formula	space group	method	result
K₂OsBr₆	C2/m	r2SCAN+rVV10	TN 82 K; T_ord (mean field) 106 K; Curie–Weiss temperature -98 K; spin-wave bandwidth 29 meV; fastest spin-wave speed 20 km s⁻¹; magnon velocity (minimum) 15 km s⁻¹
CaPbMn2F8	Cmmm	r2SCAN+U	electron effective mass me* along the b direction 0.92 m₀; me* along a 1.0 m₀; effective electron mass in the c direction 1.8 m₀
C18H12F3NO3	P-1	hybrid DFT (HSE06)	calculated minimum direct energy gap 3.62 eV; calculated band-gap energy (incl. SOC) 3.60 eV
AlB2-type MnB2	P6/mmm	DFT (r2SCAN)	stiffness matrix element C11 554 GPa; stiffness matrix element C12 114 GPa; stiffness matrix element C13 56.3 GPa; stiffness matrix element C33 300 GPa; stiffness matrix element C44 125 GPa